Compound  Space group  System  Method  Conduction-electron plasma energy [eV]
ScTi<sub>9</sub>N<sub>9</sub>  P-1, #2  -  r2SCAN, from the optical spectrum  3.21
Sr<sub>5</sub>Hg<sub>2</sub>  C2/c, #15  -  r2SCAN, from the optical spectrum  1.91
CuIn<sub>2</sub>Se<sub>4</sub>  I-4, #82  -  r2SCAN+rVV10, from the optical spectrum  2.59
PrSbTe  P4/nmm, #129  -  r2SCAN, from the optical spectrum  4.16
Pd<sub>6</sub>Au<sub>5</sub>Ge  Immm, #71  -  r2SCAN, from the optical spectrum  5.01
CrGa<sub>2</sub>  P4/mmm, #123  -  r2SCAN, from the optical spectrum  3.28
Li<sub>3</sub>H<sub>2</sub>  R-3m, #166  -  r2SCAN+rVV10, from the optical spectrum  3.68
Tb2Fe3Al  R-3m  -  r2SCAN, from the optical spectrum  1.87
Sc2OsPb  P4/mmm  -  r2SCAN, from the optical spectrum  4.66
Li6CuIn12  R-3  -  r2SCAN+rVV10, from the optical spectrum  4.93
Heusler Co2MnSb  Fm-3m  -  r2SCAN, from the optical spectrum  5.23
Ta<sub>3</sub>AlB<sub>8</sub>  P6/mmm, #191  -  r2SCAN, from the optical spectrum  5.99
B2 TiCo  Pm-3m, #221  -  r2SCAN, from the optical spectrum  4.73
ditantalum silicide (Ta<sub>2</sub>Si)  Pnma, #62  -  r2SCAN+rVV10, from the optical spectrum  3.55
Ca3Bi2O7  Cmc21  -  r2SCAN, from the optical spectrum  2.15
Zr<sub>3</sub>O  R-3c, #167  wavelength: 555, thickness: 200  PBEsol, from the optical spectrum  2.12
Zr<sub>4</sub>Pd<sub>2</sub>N  Fd-3m, #227  wavelength: 633, thickness: 10  r2SCAN, from the optical spectrum  2.05
FeNi<sub>8</sub>  I4/mmm, #139  -  r2SCAN, from the optical spectrum  6.50
CaScBi  I4/mmm  -  r2SCAN, from the optical spectrum  2.25
Ba<sub>2</sub>CuGa  R3m, #160  -  r2SCAN, from the optical spectrum  2.45
Hf<sub>5</sub>Si<sub>4</sub>  P4<sub>1</sub>2<sub>1</sub>2, #92  -  r2SCAN, from the optical spectrum  2.27
Zr<sub>3</sub>CoSi<sub>3</sub>  C2/m, #12  -  r2SCAN, from the optical spectrum  1.66
Ti<sub>6</sub>CN  P-31c, #163  -  r2SCAN, from the optical spectrum  1.78
Y<sub>3</sub>CSb  P4/mbm, #127  -  r2SCAN, from the optical spectrum  3.38